| crystal | case | theory | remark | result |
|---|---|---|---|---|
| H elimination from cyclo[CH$_2$CH$_2$CHCHCH]* on Mo(321) to give CpH* + H* | - | harmonic transition-state theory on r²SCAN+rVV10//rev-vdW-DF2 | the same calculation in rev-vdW-DF2 missed its lab check on barriers | log10(k$_1$/s⁻¹), forward step, T = 200 °C 10.1; log10(k$_1$/s⁻¹), forward step, T = 300 °C 10.5; log10(k$_1$/s⁻¹), forward step, T = 400 °C 10.8; log₁₀(k_−1/s⁻¹), reverse step, per site with θ = 1 for each reacting adsorbate, T = 300 °C 4.8 |
| removal of the CH$_2$C(CH)CH$_2$ ligand from adsorbed Ru(CH$_2$C(CH)CH$_2$) on Ru(10-11) to form Ru* + CH$_2$C(CH)CH$_2$* | - | harmonic transition-state theory on optB88-vdW//rev-vdW-DF2 | the same calculation in rev-vdW-DF2 missed its lab check on barriers; the saddle is mainly another motion than the bond's breaking | log10(k$_1$/s⁻¹), forward step, T = 200 °C 4.3; log10(k$_1$/s⁻¹), forward step, T = 300 °C 5.8; log10(k$_1$/s⁻¹), forward step, T = 400 °C 6.9; log₁₀(k_−1/s⁻¹), reverse step, per site with θ = 1 for each reacting adsorbate, T = 300 °C 5.8 |
| reaction Rh(MeCp)(chd)* + O* → Rh(chd)* + cyclo[C(CH3)(O)CHCHCHCH]* on Rh(111) | chd: 1,3-cyclohexadiene | harmonic transition-state theory on RPBE//rev-vdW-DF2 | the path may rise further; only an estimate, as no saddle converged | lg(k$_f$/s⁻¹) at 200 °C, site-normalised, unit coverages 7.3; lg(k$_f$/s⁻¹) at 300 °C, site-normalised, unit coverages 8.1; lg(k$_f$/s⁻¹) at 400 °C, site-normalised, unit coverages 8.7; log₁₀(k_−1/s⁻¹), reverse step, per site with θ = 1 for each reacting adsorbate, T = 300 °C 1.9 |
| the reaction IrF* → Ir* + F* on Ir(111) precovered with 3.9 CO per nm² | 1.03 nm² cell | harmonic transition-state theory on RPBE//rev-vdW-DF2 | - | log10(k$_1$/s⁻¹), forward step, T = 200 °C -3.7; log10(k$_1$/s⁻¹), forward step, T = 300 °C -0.7; log10(k$_1$/s⁻¹), forward step, T = 400 °C 1.4 |